{"formula": "TiScGe", "sg": "P4/nmm", "xc": "WC", "density of states within about 0.4 eV of the Fermi energy [states/eV per atom]": 0.895}
{"formula": "AlB₂P₃", "sg": "Pmm2", "case": "Ga_Al defect, site fraction 1/8", "xc": "PBEsol", "remark": "doubtful: the cell isn't fully relaxed", "substitutional energy [eV]": 0.10}
{"formula": "Pd₃MgP", "sg": "P2₁/m", "case": "(010) slab, d_slab = 7.8 Å", "xc": "PBEsol", "density of states within about 0.2 eV of the Fermi energy [states/eV per atom]": 0.542}
{"formula": "Sr3Co2O4Cl2", "case": "(101) film, about 8 Å thick, with Mn for the outermost Co", "xc": "GAM", "net magnetic moment μ [μB per atom]": 0.63}
{"formula": "BiCaO₃", "sg": "P2₁/c", "case": "(010) slab, d_slab = 6.0 Å", "xc": "TM", "calculated band-gap energy [eV]": 1.41}
{"formula": "Co3Ni5", "sg": "Pmm2", "case": "neutral Ni vacancy (site 2 of 5), 32-atom cell", "xc": "optPBE-vdW", "density of states within about 0.4 eV of the Fermi energy [states/eV per atom]": 1.247, "spin polarization ratio near the Fermi energy [%]": -64.74, "total magnetic moment per cell [μB]": 31.28, "maximum spin magnetic moment on a single atom [μB]": 1.673}
{"formula": "Zr3S2Se3Te", "case": "sheet", "xc": "HSE12", "calculated widest band gap in the vicinity of the Fermi level [eV]": 0.902, "calculated energy of the lowest unoccupied state relative to the highest occupied state [eV]": 0.902}
{"formula": "Mg2Pb3S4Se", "sg": "R-3m", "case": "(11-20) surface, 6.0 Å film", "xc": "optPBE-vdW", "electron affinity χ [eV]": 4.48}
{"formula": "Al₃TaTi₂", "sg": "Cmmm", "case": "V_Al× defect (next to 4 Al, 4 Ta and 4 Ti), 36 atoms per supercell, pure elements as reference", "xc": "r2SCAN+D3(BJ)", "remark": "doubtful: it includes the strain energy of another functional's geometry", "E_f [eV]": 3.33}
{"formula": "Y2Ir4CuP3", "sg": "P-4m2", "case": "neutral Cu vacancy, 40-atom cell, from the pure elements", "xc": "vdW-DF-cx", "remark": "doubtful: it includes the strain energy of another functional's geometry", "E_f [eV]": -0.33}
{"formula": "ordered ZrSiTe₀.₅Se₀.₅", "sg": "P4mm", "xc": "r2SCAN", "incompressibility [GPa]": 46}
{"formula": "HfSi₂C₃", "sg": "Imm2", "case": "(100) slab, d_slab = 4.8 Å", "xc": "HISS", "electron affinity χ [eV]": 4.08}
{"formula": "AuIn₃Ag₁₂", "sg": "Im-3m", "xc": "PET-OMat-S (machine-learned potential)", "formation enthalpy [eV per atom]": -0.06}
{"formula": "SrLaPt2As2", "sg": "P-3m1", "case": "(11-20) surface, 8.6 Å film", "xc": "HSE06", "calculated band-gap energy [eV]": 0.00}
{"formula": "YPd3AuB", "sg": "P-31m", "case": "neutral Pd-on-Y antisite (18-fold site), 36-atom cell", "xc": "PBEsol", "density of states within about 0.4 eV of the Fermi energy [states/eV per atom]": 0.341}
{"formula": "LaAu2ZnGa", "sg": "I-4m2", "case": "(100) surface, 8.6 Å film", "xc": "PBEsol", "workfunction [eV]": 3.81}
{"formula": "Al₅Cu₂", "case": "(101) film, approximately 8 Å thick", "xc": "HSE06", "calculated band-gap energy [eV]": 0.00}
{"formula": "Zn₃Ru₆VNb₂", "sg": "Immm", "xc": "r2SCAN", "incompressibility [GPa]": 240}
{"formula": "Al6Ge5", "sg": "R-3c", "case": "Sn substituting for Al, 1 in 24", "xc": "PBEsol", "calculated widest band gap in the vicinity of the Fermi level [eV]": 0.232, "calculated energy of the lowest unoccupied state relative to the highest occupied state [eV]": 0.000}
{"formula": "Zn₂Rh₅Ti", "sg": "I4/mmm", "xc": "PBEsol", "V/N [Å³ per atom]": 13.5}
{"formula": "Hf2ZrIrAu2Al3", "sg": "Amm2", "xc": "r2SCAN", "unit-cell parameter a [Å]": 4.114, "length of lattice vector b [Å]": 11.68, "lattice parameter c [Å]": 6.700}
{"formula": "Al₅FeRu₄", "sg": "P4/mmm", "case": "(110) slab, d_slab = 8.4 Å", "xc": "HSE06", "remark": "doubtful", "workfunction [eV]": 4.80}
{"formula": "Mg2FeCo3", "sg": "R-3m", "xc": "HSE12", "density of states within about 0.4 eV of the Fermi energy [states/eV per atom]": 0.206, "spin polarization ratio near the Fermi energy [%]": 17.43, "maximum spin magnetic moment on a single atom [μB]": 3.346}
{"formula": "CuYMg", "sg": "P-62m", "case": "Lu_Y defect, Lu doping level: 16.7%", "xc": "LDA", "density of states within about 0.4 eV of the Fermi energy [states/eV per atom]": 0.838}